transition-state theory on HSE06-D3(BJ)//r2SCAN+rVV10 gives the reaction [C2H3O2]* + HfCp(NMe2)3 → NMe2* + [C2H3O2]Hf(C5H5)(NMe2)2* (HfCp(NMe2)3 = (cyclopentadienyl)tris(dimethylamido)hafnium) at a full inhibitor layer of acetic acid (bound by AcOH + OH* → C2H3O2* + H2O; 6.7 per nm²), less one molecule per cell, on amorphous HfO2 with 6.7 OH per nm² (1.19 nm² cell, gas at 10 Pa) (remark: not checked against measurements; one patch of a glass that a learned potential made; the product can fall back, so it assumes a further step that takes 1 s; with estimated vibrations) a log10 of the net rate per site in s⁻¹ at 150 °C, ignoring competing reactions of -34.9, a log10 of the net rate per site in s⁻¹ at 250 °C, ignoring competing reactions of -32.1 and a log10 of the net rate per site in s⁻¹ at 350 °C, ignoring competing reactions of -30.2.

GGA-PBEsol gives wurtzite Al0.67Sc0.33N with Gd on 12.5% of the cation sites (stress-free, one quasi-random Al26Sc16Gd6N48 cell, uniform polarization reversal through the layered hexagonal structure) (remark: the same calculation in r2SCAN+rVV10 missed its lab check; real films switch at far lower fields) an intrinsic E_c from the steepest slope of the path (forward) of 10.4 MV/cm and an E_c,int from the path's maximum slope, backward direction of 9.9 MV/cm.

r2SCAN with HSE06 band edges predicts that interstitial Ag in beta-Ga2O3 [C2/m] (remark: a lower state may be missing) has a ZPL of the conduction-band-to-defect transition (initial charge state +2) of 2.99 eV, a Franck–Condon relaxation energy on electron trapping by the +2 charge state of 0.83 eV, a mean phonon energy E_ph for capture of an electron by the +2 charge state of 67 meV, a classical barrier for electron capture by multiphonon emission at a center of charge +2 of 1.40 eV and a luminescence band width at 300 K for capture of an electron by the defect with charge +2 of 0.60 eV.

GGA-PBEsol predicts that perovskite CaTiO₃ with 6 Ti replaced by Zr in a supercell of 8 formula units (single quasirandom supercell with P21 symmetry at zero stress, pseudocubic axes a, b, c from shortest to longest) (remark: the same calculation in PBEsol on the r2SCAN+rVV10 structure missed its lab check) has an ε_∞,aa of 4.99, an electronic dielectric constant ε_∞ along b of 4.95 and a high-frequency dielectric constant along c of 4.79.